DFT results

[isotropic Eliashberg theory in r2SCAN] Sr₂CaSn₂N₂ in P2₁/m: Tc (isotropic Migdal–Eliashberg) = 0.0 K
[isotropic Eliashberg theory in PBEsol] LaRuSi₃ in I4mm: Tc (isotropic Migdal–Eliashberg) = 0.5 K
[isotropic Eliashberg theory in r2SCAN] BaPd₃As in Imma: Tc (isotropic Migdal–Eliashberg) = 0.0 K
[isotropic Eliashberg theory in r2SCAN] Hf₃CSb in Cmcm: Tc (isotropic Migdal–Eliashberg) = 0.3 K
[isotropic Eliashberg theory in r2SCAN] Sc₅AsSe₄ in I4/m: Tc (isotropic Migdal–Eliashberg) = 1.8 K
[isotropic Eliashberg theory in r2SCAN] Cu₅S₄ in I-42m: Tc (isotropic Migdal–Eliashberg) = 0.0 K
[isotropic Eliashberg theory in PBEsol] TmZr₂Sn in Cmcm: Tc (isotropic Migdal–Eliashberg) = 0.0 K
[Eliashberg theory (on r2SCAN's linear response, with PBEsol's spin-orbit correction)] Zr₂TlIn in P4/mmm, spin-orbit: if heavy: Tc (isotropic Migdal–Eliashberg) = 0.0 K, Tc (anisotropic Eliashberg, r2SCAN, any SOC correction included) = 0.2 K, dimensionless e-ph coupling constant = 0.35, α²F-weighted log-average phonon energy from r2SCAN, including any correction for SOC = 13.3 meV, γ (r2SCAN, with SOC correction if any) = 7.45 mJ/(mol K²), λ⟨ω²⟩ (r2SCAN, with any SOC correction) = 86 meV²
[isotropic Eliashberg theory in PBEsol] Hf₃Os in I-42m: Tc (isotropic Migdal–Eliashberg) = 7.5 K
[isotropic Eliashberg theory in r2SCAN] RbAg₃Al₂ in Cmcm: Tc (isotropic Migdal–Eliashberg) = 0.0 K
[isotropic Eliashberg theory in PBEsol] Ca₃Al₂GeAs in Imm2: Tc (isotropic Migdal–Eliashberg) = 3.9 K
[isotropic Eliashberg theory in r2SCAN] La₂Au₃In₅ in Cmc2₁: Tc (isotropic Migdal–Eliashberg) = 1.0 K
[isotropic Eliashberg theory in r2SCAN] spinel CuRh₂S₄: Tc (isotropic Migdal–Eliashberg) = 3.1 K; vs measured: superconducting temperature = 4.8 K
[isotropic Eliashberg theory in PBEsol] Zr₃GaC₄ in Pm-3m: Tc (isotropic Migdal–Eliashberg) = 2.9 K
[isotropic Eliashberg theory in r2SCAN] Y2GeSe in R-3m: Tc (isotropic Migdal–Eliashberg) = 0.0 K
[isotropic Eliashberg theory in r2SCAN] Pb₂Pr₄I₃ in P-3m1: Tc (isotropic Migdal–Eliashberg) = 0.0 K
[isotropic Eliashberg theory in r2SCAN] Ti2CN in R-3m: Tc (isotropic Migdal–Eliashberg) = 2.0 K
[isotropic Eliashberg theory in r2SCAN] Sc₅Zr₃N₈ in R-3m: Tc (isotropic Migdal–Eliashberg) = 0.4 K
[isotropic Eliashberg theory in r2SCAN] Ti₂C in Fd-3m: Tc (isotropic Migdal–Eliashberg) = 0.0 K
[isotropic Eliashberg theory in r2SCAN] Ti₄BN₂ in Cmcm, spin-orbit: if heavy: Tc (isotropic Migdal–Eliashberg) = 0.7 K
[isotropic Eliashberg theory in r2SCAN] Rh₃S₈ in R-3: Tc (isotropic Migdal–Eliashberg) = 0.4 K
[isotropic Eliashberg theory in PBEsol] Lu5SbTe5 in C2/m: Tc (isotropic Migdal–Eliashberg) = 0.0 K
[isotropic Eliashberg theory in r2SCAN] MgTi3N4 in Cmmm: Tc (isotropic Migdal–Eliashberg) = 5.6 K
[isotropic Eliashberg theory in r2SCAN] TiAl3-type NbGa₃: Tc (isotropic Migdal–Eliashberg) = 0.0 K
[isotropic Eliashberg theory in PBEsol] Hf2Ti2C3 in R-3m: Tc (isotropic Migdal–Eliashberg) = 0.0 K
[isotropic Eliashberg theory in PBEsol] ordered ScSe₀.₂S₀.₈ in R-3m: Tc (isotropic Migdal–Eliashberg) = 5.2 K
[isotropic Eliashberg theory in r2SCAN] Sr₃Cu₄Ge₄ in Immm: Tc (isotropic Migdal–Eliashberg) = 0.3 K
[Eliashberg theory (on r2SCAN's linear response, with PBEsol's spin-orbit correction)] ZrTa₂C₃ in P-3m1, spin-orbit: if heavy: Tc (isotropic Migdal–Eliashberg) = 6.4 K, Tc (anisotropic Eliashberg, r2SCAN, any SOC correction included) = 6.4 K, dimensionless e-ph coupling constant = 0.69, α²F-weighted log-average phonon energy from r2SCAN, including any correction for SOC = 25.6 meV, γ (r2SCAN, with SOC correction if any) = 6.42 mJ/(mol K²), clean-limit London penetration depth (r2SCAN, with any spin-orbit correction) = 40 nm
[isotropic Eliashberg theory in r2SCAN] BaNb₅O₈ in P4/m: Tc (isotropic Migdal–Eliashberg) = 0.3 K
[isotropic Eliashberg theory in PBEsol] Zr₂Si in I4/mcm: Tc (isotropic Migdal–Eliashberg) = 0.0 K
[isotropic Eliashberg theory in r2SCAN] heazlewoodite (Ni₃S₂): Tc (isotropic Migdal–Eliashberg) = 0.0 K
[isotropic Eliashberg theory in r2SCAN] Ti₄GaC₃ MAX phase: Tc (isotropic Migdal–Eliashberg) = 0.0 K